First-principles data

r2SCAN+rVV10 gives pyrrole adsorbed on hydroxylated α-Al2O3(0001), with 15.3 bridging OH per nm² (coverage 0.73 per nm², intact) a shortest N-H···O hydrogen bond length, from adsorbate H to acceptor O of 1.79 Å and a largest change in N–H bond distance upon adsorption of 0.024 Å.

HSE06 hybrid DFT predicts that hydrogen interstitial near the heterointerface of an amorphous HfO2 film on amorphous InGa3Zn2O8 (0.9 Å into the amorphous InGa3Zn2O8 from interface 1, bonded to 1 O at charge +1, bonded to 1 O at charge -1) (remark: one site in one model; the H stays a proton, with its electrons on the stack's own atoms) has a spin-only total magnetic moment of the supercell, charge state -1 of 0.00 μB, a d(H–O), shortest bond of the H atom, q = -1 of 0.971 Å and an atomic charge of H in the intrinsic atomic orbital basis, charge state -1 of 0.36 e.

scalar-relativistic Hartree-Fock gives an isolated pair of neutral Ru and Cd atoms (lowest electronic state found, classical scattering by the repulsive part of the potential, by centre-of-mass energy) (remark: not checked against measurements) a momentum-transfer cross section at 100 eV of 5.25 Å², a momentum-transfer cross section at 300 eV of 3.26 Å², a momentum-transfer cross section at 1000 eV of 1.85 Å² and a momentum-transfer cross section at 3000 eV of 1.02 Å².

r2SCAN meta-GGA predicts that a complex of a substitutional F impurity at the O site and a substitutional W impurity at the Hf site in ordered Hf0.5Zr0.5O2 (Pc) (an ordered alloy, in its lowest form at each charge) (remark: the supercell may bias an open shell's anisotropy; not checked against measurements) has a lowest eigenvalue of the elastic dipole tensor in charge state 0 (positive for lattice expansion) of 2.5 eV, a middle principal value of the elastic dipole tensor P_ij at q = 0 (positive = expands the crystal) of 4.4 eV and a P_1 in the 0 charge state (elastic dipole principal values ordered P_1 ≥ P_2 ≥ P_3, positive for dilatation of the crystal) of 6.4 eV.

CCSD(T)//ωB97X-D3(BJ) gives the gas-phase dissociative electron attachment e⁻ + GeMe2F → GeMeF + CH3⁻ (remark: not checked against measurements) a minimum energy thermochemically required for the reaction at 0 K of 1.57 eV.

r2SCAN meta-GGA predicts that a suspended (100)-oriented film, 1.02 nm in thickness, of scandium trialuminide (Al3Sc) (Pm-3m) (5 atomic layers, both faces Al-terminated, with 6 H atoms/nm² adsorbed in an ordered layer on the top face, 300 K, current along [010]) (remark: not checked against measurements) has a ballistic electrical conductance per unit transverse length of 7.90 G₀/nm, an area-specific ballistic conductance G_bal/A of 0.599 ×10¹⁵ S/m², a ballistic conductance per area normalized to the bulk value of 1.03, a relative conductivity σ/σ_bulk (constant-τ approximation, same τ for both) of 0.780 and a ballistic conductance normalized to the clean-film value in the same crystallographic direction of 1.12.

ωB97M-V//r2SCAN+rVV10 predicts that the reaction Hf(NMe2)4 → Hf(NMe2)3* + NMe2* (dissociative adsorption) on bare AlN(10-10) (0.93 nm² cell) (remark: not checked against measurements) has a reaction energy ΔE, separated reactants → product of -5.70 eV and an energy of reaction from isolated reactants to product, at the best site identified of -6.04 eV.

PBE0-D3(BJ) on r2SCAN+rVV10 geometries gives the reaction Si-O + H2S → Si-SH + H-O of one molecule with one Si-O bond in SiO2 glass (at one 1.62 Å bond picked as typical, with the attacked Si bonded to 4 O, and the leaving O to 2 Si at an angle of 142° to the bond) (remark: not checked against measurements; a learned potential made the glass) an initial-state energy (molecule next to the bond) referenced to the free gas and the bare glass of -0.36 eV.

HSE06 hybrid DFT gives a substitutional Hg impurity at the Si site in zincblende Si0.5Ge0.5 (an ordered alloy, in its lowest form at each charge) (remark: the spin is unsure; it may have changed its form; not checked against measurements) a Fermi level above E_V at which the stable charge state changes between 0 and -1, for the lowest-energy defect orientation at +1% strain under uniaxial stress along [110] of 0.334 eV.

DD-RSH-CAM gives Zn on Ti's site in anatase TiO2 (I41/amd) (remark: this charge state isn't settled) a Zn–O nearest-neighbour bond length for charge +4 of 1.87 Å, a magnitude of the Zn displacement from its lattice site for defect charge +4 of 0.40 Å, a Zn–O nearest-neighbour bond length for charge +3 of 1.83 Å, a magnitude of the Zn displacement from its lattice site for defect charge +3 of 0.62 Å, a Zn–O nearest-neighbour bond length for charge +1 of 1.87 Å and a magnitude of the Zn displacement from its lattice site for defect charge +1 of 0.57 Å.

r2SCAN meta-GGA gives polar orthorhombic (Pca21) Hf0.5Zr0.5O2 with Ca on 3.12% of the cation sites and compensating vacancies on 1.56% of the O sites ((001) film at 0% biaxial strain, one quasi-random Zr16Hf15CaO63 cell, uniform polarization reversal with oxygen crossing the cation planes, through Pbcm) (remark: the same calculation in r2SCAN+rVV10 missed its lab check; real films switch at far lower fields) an E_c,int from the path's maximum slope, forward direction of 17.7 MV/cm and an E_c,int from the path's maximum slope, backward direction of 17.7 MV/cm.

ωB97M-V//ωB97X-D3(BJ) predicts that the dissociation of CoOCl⁻ into CoO and Cl⁻ in the gas phase (remark: not checked against measurements) has a ΔE_diss(0 K) of 3.31 eV.

r2SCAN + transition-state theory with r2SCAN vibrations predicts that Al2Sc (Fd-3m) (0.2 at.% excess Al) (remark: this method missed its lab check on diffusion in compounds; a lower path may exist) has an activation energy for net-transport (not tracer) diffusion of Sc at 300 °C of 1.88 eV, a log₁₀(D / cm² s⁻¹) for net Sc transport at 100 °C (non-tracer) of -29.2, a log₁₀(D / cm² s⁻¹) for net Sc transport at 300 °C (non-tracer) of -20.3, a log₁₀(D / cm² s⁻¹) for net Sc transport at 400 °C (non-tracer) of -17.9, a D_0 of Sc for net transport (not tracer diffusion) of 0.0002 cm²/s and a V_a of D_Sc (net-transport diffusivity, not tracer) of 1.27 atomic volumes.

DD-RSH-CAM gives a substitutional B impurity at the Hf site in hafnium silicate (HfSiO4) (I4_1/amd) a B–O nearest-neighbour bond length for charge +3 of 1.37 Å, a magnitude of the B displacement from its lattice site for defect charge +3 of 1.46 Å, a B–O nearest-neighbour bond length for charge +2 of 1.36 Å, a magnitude of the B displacement from its lattice site for defect charge +2 of 1.49 Å, a B–O nearest-neighbour bond length for charge +1 of 1.37 Å and a magnitude of the B displacement from its lattice site for defect charge +1 of 1.46 Å.

DD-PBE0 predicts that O_i in a-In-Ga-O (In:Ga = 3:1) (at a site where it rests at charge 0 as a peroxide ion, with O bonded to In at 2.09 Å, In at 2.23 Å, and O bonded to In at 2.20 Å, In at 2.22 Å) (remark: a learned potential made the glass; not checked against measurements, and a related check on crystals missed; one site in one model) has a (0/2-) thermodynamic transition level below the conduction band edge of 0.82 eV and a (0/2-) thermodynamic transition level above the valence band edge of 2.13 eV.

rev-vdW-DF2 predicts that the reaction SiF3N(CH3)2* → N(CH3)2* + SiF3* on Si-terminated hexagonal MoSi2(10-11) (remark: not checked against measurements) has a surface reaction energy ΔE, each adsorbate in its own cell of -0.54 eV.

HSE06 hybrid DFT predicts that a substitutional Pb impurity at the Al site in CuAu-ordered Ga0.5Al0.5As (an ordered alloy) (remark: a charge may not be stable; this method missed its lab check) has a minimum stable charge state of -1 e.

scalar-relativistic PBE0 gives an isolated pair of neutral N and Re atoms (lowest electronic state found, relative to the separate atoms) (remark: not checked against measurements) an E_int at R = 0.2 Å of 8253.6 eV, an E_int at R = 0.25 Å of 5049.3 eV, an E_int at R = 0.3 Å of 3287.1 eV, an E_int at R = 0.35 Å of 2203.5 eV, an E_int at R = 0.4 Å of 1517.6 eV and an E_int at R = 0.45 Å of 1076.0 eV.

r2SCAN+rVV10 predicts that polar orthorhombic (Pca21) HfO2 with Be on 3.12% of the cation sites and compensating vacancies on 1.56% of the O sites (stress-free, one quasi-random Hf31BeO63 cell) (remark: not checked against measurements) has a theoretical energy gap (counting any defect levels) of 4.22 eV.

RPBE//rev-vdW-DF2 predicts that SiCl2CH3* ⟶ SiClCH3* + Cl* at the Ni-terminated (100) facet of δ-phase Ni2Si (lattice constants b < a < c) has a transition-state energy relative to the adsorbed reactant of 0.24 eV.

HSE06 hybrid DFT predicts that Mg-doped wurtzite ZnO (25% of cations replaced), dopants in full columns along [0001] (stress-free, Zn36Mg12O48 cell, single domain) (remark: not checked against measurements) has an e33 of 1.26 C m⁻², an e31 of -0.57 C m⁻², an e15 of -0.43 C m⁻² and an e31,f piezoelectric coefficient of a substrate-clamped film of -1.19 C m⁻².

PBE0-D3(BJ)//ωB97X-D3(BJ) predicts that the gas-phase dissociative ionization e⁻ + SiCl2(OSiMe3) → SiCl2⁺ + OSiMe3 + 2 e⁻ (remark: not checked against measurements) has a minimum energy thermochemically required for the reaction at 0 K of 13.36 eV.

PBEsol on r2SCAN geometries predicts that an Mo atom occupying an Ni site in amorphous Ni60Nb40 (mean over sites) (remark: the same calculation in r2SCAN missed its lab check; a learned potential made the glass; only 1 site gave a value; sites were chosen for an easy hop of the host's atom) has a relative activation energy for vacancy hopping vs Ni (barrier difference less binding) of -0.11 eV.

transition-state theory on r2SCAN+rVV10 (no better than guessing on published processes) gives the initial uptake of tricarbonyl(trimethylenemethane)ruthenium after the inhibitor acetylacetone (enol) (100 Pa; a layer with a one-molecule gap in each cell wherever it stays) on bare C54-TiSi2(001) versus amorphous SiO2 with 4.1 OH per nm² (precursor at 10 Pa) (remark: this method missed its lab check on sticking probabilities; first steps on ideal surfaces, not a film's selectivity; one patch of a glass that a learned potential made; the limits are for a further step that takes 1 s or no time; the reference surface relaxed to a lower form; the slab has a lower form; this approach missed its lab check on selectivity; uptake on TiSi2(001) is rough) a log₁₀ of uptake rate on TiSi2(001) over SiO2 (lower limit, 250 °C) of 7.2, a log₁₀ of uptake rate on TiSi2(001) over SiO2 (lower limit, 350 °C) of 5.7, a log10(r_TiSi2(001)/r_SiO2) upper bound (250 °C) of 8.7 and a log10(r_TiSi2(001)/r_SiO2) upper bound (350 °C) of 10.3.